Computed values

[HSE06] GeO in Pca2₁, two-dimensional (2D) nanosheet, 2 layers: theoretical Eg (direct) = 3.221 eV, directionally averaged hole effective mass (harmonic mean) = 3.299 m₀